amorphous In-Ga-O with In:Ga = 1:1, O atom (bonded to 1 In and 2 Ga at 1.82 to 2.08 Å), quenched sample no. 8, free of defects by r²SCAN (remark: such values missed their lab check; a learned potential made the glass) → ¹⁷O C_Q 5.00 MHz, electric field gradient asymmetry parameter 0.32
indium phosphide, magnesium–silicon defect pair (Mg_In–Si_In), net charge 0 e by r²SCAN (remark: such values missed their lab check, which had only other elements; one k-point can split like atoms by about 0.3 eV) → In 3d binding energy shift relative to defect-free bulk in the initial-state approximation (single atom 4.6 Å from the defect centre) 0.16 eV, In 3d ΔBE (initial state, defective minus perfect crystal, 3-atom average at 5.4 Å from the defect center) 0.18 eV
amorphous In-Zn-O with In:Zn = 5:1, O atom (bonded to 2 In and 2 Zn; 2.67 Å from the defect) at an O vacancy (charge +2; the missing O was bonded to 2 In and 2 Zn; nearest metals Zn at 2.3 Å, In at 2.4 Å, In at 2.4 Å, Zn at 2.7 Å and In at 3.8 Å) by r²SCAN (remark: not checked against measurements; a learned potential made the glass; without the cell's charged background, about 0.2 eV higher per unit of positive charge; with the core hole its sign may differ) → initial-state oxygen 1s core-electron binding energy minus its mean value in the film without defects 0.57 eV, ΔE_B(O 1s, initial state) with respect to the same site in the defect-free cell 0.58 eV
Si(100)-(2×1):Cl with one Cl per dimer atom, etch step ClF(g) → Cl (on the site's neighbour Si and a further Si) + F (on the site's own Si), with the surface's Si-Si parted, and Si-Cl formed (the first reaction of ClF near the Si-Si dimer bond of (*Si)2(*SiCl)SiCl), 1.18 nm² supercell by HSE06-D3(BJ)//r2SCAN+rVV10 (remark: r2SCAN+rVV10 missed its lab check on barriers; a ligand bridges two atoms, which the equation doesn't show; a state is metallic, and so sensitive to the k-mesh; another bond may react more easily; its electronic state is in doubt) → ΔE‡_rev 3.56 eV
gallium nitride, cobalt dopant on a gallium site, charge state +2, free-carrier scattering neglected, defect concentration 1 × 10²⁰ cm⁻³ by HSE06 (partly with r2SCAN force constants) + T-matrix and Boltzmann transport (remark: the same calculation in r2SCAN missed its lab check on dopants that give free carriers; the change in the bonds probably reaches beyond the atoms calculated; from a small supercell, whose images affect the defect strongly) → average phonon-defect scattering rate at 1 THz due to the mass difference only 0.0010 ns⁻¹, average phonon-defect scattering rate at 1.5 THz due to the mass difference only 0.0054 ns⁻¹, average phonon-defect scattering rate at 2 THz due to the mass difference only 0.018 ns⁻¹, average phonon-defect scattering rate at 3 THz due to the mass difference only 0.10 ns⁻¹, average phonon-defect scattering rate at 4 THz due to the mass difference only 0.50 ns⁻¹, average phonon-defect scattering rate at 6 THz due to the mass difference only 3.7 ns⁻¹
HfZrO4 [Pc], Al on Hf's site next to Al on Zr's site, polar orthorhombic phase, Hf and Zr in alternate (001) planes, charge -1, spin 1/2, about C1 symmetry, nucleus: Al with 6 O at 1.90 to 2.16 Å, part of the defect, 4.28 Å from the atom with the most spin by r2SCAN on HSE06 geometries (remark: this charge is never the stable one) → quadrupole coupling constant C_Q(²⁷Al) 3.17 MHz, spin density integrated over the atom's Voronoi cell 0.000 electrons
amorphous SiO2 with 1.4 free OH per nm², etch step (*O)2SiF2 + HF(g) → (*O)SiF3 + *OH (HF breaking the Si-O back bond, with a neighbouring group of the surface as the proton's relay; once the site has reacted with 1 HF), at the Si that starts bonded to F at 1.58, F at 1.58, O at 1.59 and O at 1.60 Å, whose 1.60 Å bond breaks, 1.45 nm² cell by HSE06-D3(BJ)//r2SCAN+rVV10 (remark: not checked against measurements; one patch of a glass that a learned potential made; one site of one small amorphous model; the surface is metastable, as it has a lower form) → adsorption energy of the pre-reaction complex (negative if exothermic) -0.41 eV, E(product) − E(separated reactants) at the best site found -0.55 eV
amorphous oxide with a metal composition of In:Ga:Zn = 2:3:1, O atom (bonded to 2 In and 2 Ga; 2.65 Å from the defect) at an O vacancy holding one H (charge +1; as H on metal; the missing O was bonded to 2 In and 2 Ga; nearest metals Ga at 1.9 Å, Ga at 2.4 Å, In at 2.4 Å, In at 2.8 Å and In at 3.4 Å) by r²SCAN (remark: not checked against measurements; a learned potential made the glass; without the cell's charged background, about 0.2 eV higher per unit of positive charge; with the core hole its sign may differ) → initial-state oxygen 1s core-electron binding energy minus its mean value in the film without defects 0.18 eV, ΔE_B(O 1s, initial state) with respect to the same site in the defect-free cell -0.13 eV
the (0001) surface of wurtzite (P63mc) ZnO, with water at a chemical potential of -1.0 eV from a free molecule's energy at 0 K, lowest termination found, mean of both sides, with OH⁻ added on the polarization's positive face and H⁺ added on its negative one by r2SCAN+rVV10 (remark: not checked against measurements) → water uptake per unit area 2.8 H2O per nm²
AlN(10-10) with 1 ML of NH₂ on Al and 1 ML of H on N (1 ML = one per top-layer atom of that element), adsorbed product of the step N-H* + ZrCp(NMe2)3 → N-Zr(C5H5)(NMe2)2* + HNMe2, adsorbed at a surface density of 1.08 × 10¹⁴ per cm² by r2SCAN on r2SCAN+rVV10 geometries (remark: the product may have lower forms) → adsorbate-induced vacuum level shift relative to the adsorbate-free surface 0.51 eV
reaction CH₂OH* → CH₂* + OH* on Al/Cu-terminated θ-CuAl₂(101) by rev-vdW-DF2 (remark: this method missed its lab check) → transition-state energy relative to the adsorbed reactant 0.65 eV
the reaction Mo(CH2CHCH2)Cp(CO)2* → Mo(CH2CHCH2)Cp(CO)* + CO* on Mo(321) precovered with 1.8 CH2CHCH2 per nm², 1.67 nm² cell by optB88-vdW//rev-vdW-DF2 (remark: the same calculation in rev-vdW-DF2 missed its lab check on clean surfaces' barriers; the layer rearranges into a higher form than its reference, and a lower one may exist; an adsorbate's ring lies on the surface, and has nearly left its metal; the search may have missed a lower arrangement of the layer) → transition-state energy relative to the adsorbed reactant 0.40 eV
Rh(CH₂CHCH₂)(CO)₂* → Rh(CH₂CCH₂)(CO)₂* + H* on Si-terminated RhSi(011) (MnP type, b < a < c) with 20.2 Rh nm⁻² preadsorbed, 1.58 nm² surface supercell by r2SCAN+rVV10//rev-vdW-DF2 (remark: the same calculation in rev-vdW-DF2 missed its lab check on clean surfaces' barriers; the surface itself rearranges) → apparent activation energy relative to the gas-phase reactant -4.18 eV, difference in gas-referenced transition-state energy between the covered and clean surfaces (covered − clean) -3.00 eV
hydroxylated bixbyite In₂O₃(111) surface with 3.4 bridging OH groups per nm², surface In atom (bonded to 5 O, and to N of the adsorbate; 1.5 Å below the adsorbate-free surface's top heavy atom) beside the adsorbed product of the step O-H* + Ta(NMe2)5 → O-Ta(NMe2)4* + HNMe2, adsorbed at a surface density of 0.56 × 10¹⁴ per cm² by r2SCAN ΔSCF on r2SCAN+rVV10 geometries (remark: its lab check passed, but had no case like this; its calibration, in a metal, may not carry over; the product may have lower forms) → In 3d5/2 binding energy (referenced to the vacuum level of the adsorbate-free surface, calibrated to one measured line) 448.38 eV
h-boron nitride [#194], boron–beryllium defect pair (B_N–Be_B), at the measured lattice, charge +3, atom: N with 4 B at 1.54 to 1.58 Å, 1.5 Å from the defect by r²SCAN → QTAIM atomic charge of N in the ground state -2.25 e, defect-induced change in the Bader charge on nitrogen -0.03 e
hydrogen-terminated germanium (111) with one Ge-H bond per top-layer atom, etch step (*Ge)SiH3 + H2O(g) → *GeH + SiH3(OH)(g) (H2O breaking the last Si-Ge back bond), 1.25 nm² supercell by r2SCAN+rVV10 → Si-O distance at the transition state (a bond that the reaction forms) 1.84 Å, Ge-H distance at the transition state (a bond that the reaction forms) 2.34 Å, scissile O–H bond length in the transition structure 1.00 angstrom, scissile Si–Ge bond length in the transition structure 2.96 angstrom